First-principles data

PBEsol (partly with r2SCAN force constants) + T-matrix and Boltzmann transport predicts that Na on the C site in zinc blende SiC (1×10²⁰ cm⁻³ defects in the +3 charge state, Na displaced from the lattice site on relaxation, without phonon–carrier scattering) (remark: the same calculation in r2SCAN missed its lab check on dopants that give free carriers; the defect's scattering is probably a little low; from a small supercell, whose images affect the defect strongly; rough, as a distortion around the defect is nearly unstable) has an average defect scattering rate of 2 THz phonons from the force-constant difference alone of 22 ns⁻¹, an average defect scattering rate of 3 THz phonons from the force-constant difference alone of 110 ns⁻¹, an average defect scattering rate of 4 THz phonons from the force-constant difference alone of 27 ns⁻¹, an average defect scattering rate of 6 THz phonons from the force-constant difference alone of 45 ns⁻¹, an average defect scattering rate of 8 THz phonons from the force-constant difference alone of 140 ns⁻¹ and an average defect scattering rate of 12 THz phonons from the force-constant difference alone of 140 ns⁻¹.